Simulation summary

SiCl2 adsorbed on the hydroxylated monoclinic HfO2 (-111) surface (2.3 terminal OH/nm² and 2.3 bridging OH/nm²), non-dissociative adsorption, θ = 0.76 nm⁻²; r2SCAN+rVV10 (remark: at best metastable, as a reacted form is lower in r2SCAN+rVV10); deformation energy of the surface 0.94 eV; deformation energy of the adsorbate 0.54 eV; interaction energy of the deformed adsorbate and surface -3.21 eV; nonlocal dispersion term of the adsorption energy -0.30 eV; zero-point energy change on adsorption 0.04 eV; highest harmonic wavenumber of the adsorbate 591 cm-1
Hf(OEt)4 adsorbed on α-cristobalite SiO2(101) with 4.9 single silanols per nm², non-dissociative adsorption, θ = 0.61 nm⁻²; r2SCAN+rVV10 (remark: at best metastable, as a reacted form is lower in r2SCAN+rVV10); deformation energy of the surface 0.25 eV; deformation energy of the adsorbate 0.48 eV; interaction energy of the deformed adsorbate and surface -2.27 eV; nonlocal dispersion term of the adsorption energy -0.63 eV
CoCp(CO)2 adsorbed on bare α-Al2O3(0001), coverage 0.73 per nm², intact; r2SCAN+rVV10; deformation energy of the surface 0.60 eV; deformation energy of the adsorbate 0.12 eV; interaction energy of the deformed adsorbate and surface -2.41 eV; nonlocal dispersion term of the adsorption energy -0.49 eV
SiH2(NEt2)2 adsorbed on Si(110), with one H on each top Si atom, non-dissociative adsorption, θ = 0.60 nm⁻²; r2SCAN+rVV10; deformation energy of the surface 0.01 eV; deformation energy of the adsorbate 0.01 eV; interaction energy of the deformed adsorbate and surface -0.57 eV; nonlocal dispersion term of the adsorption energy -0.43 eV